Q: What does LDA give for the layered Ruddlesden-Popper perovskite Ca4Ti3O10 ((001) film at +2% biaxial strain, space group Pc, the ideal Ruddlesden-Popper cell's axes a ≤ b, single domain at 0 K and fixed strain) (remark: the same calculation in r2SCAN+rVV10 missed its lab check; the Ruddlesden-Popper cell can't hold tilts that may lower it; the cell is polar, so this may be a frozen ferroelectric's response; r2SCAN+rVV10 missed a lab check of how strain shifts anatase's soft mode)?
A: The polarization induced by 1 MV/cm (normal to the film, in the softer sense) is 2.47 μC/cm² and the energy density stored at 1 MV/cm (normal to the film, in the softer sense) is 1.24 J/cm³.

Q: What does LDA give for SrTiO3 (perovskite, 8 f.u. cell, 4 Ba in place of Sr) (one quasi-random cell, (110) film at -2% biaxial strain, space group Ama2, pseudocubic axes a ≤ b, single domain at 0 K and fixed strain) (remark: the same calculation in r2SCAN+rVV10 missed its lab check; for one orientation of the dopants; seems to include a switch that may be irreversible; the cell is polar, so this may be a frozen ferroelectric's response; r2SCAN+rVV10 missed a lab check of how strain shifts anatase's soft mode; omits the quantum motion that keeps real SrTiO3 non-polar)?
A: The polarization induced by 1 MV/cm (normal to the film, in the softer sense) is 48.61 μC/cm² and the energy density stored at 1 MV/cm (normal to the film, in the softer sense) is 3.68 J/cm³.

Task: estimate the r2SCAN+rVV10 with PBEsol's Born charges and ε∞ result for perovskite BaTiO3 with 4 Ba replaced by Na and 4 Ti by Nb in a supercell of 8 formula units (one quasi-random cell, stress-free, space group Cc, pseudocubic axes a ≤ b ≤ c, single domain at 0 K and fixed strain) (remark: this method missed its lab check; the cell is polar, so this may be a frozen ferroelectric's response; its force constants are noisier than usual).
Answer: polarization induced by 1 MV/cm (along a, in the softer sense) 12.61 μC/cm² and energy density stored at 1 MV/cm (along a, in the softer sense) 7.70 J/cm³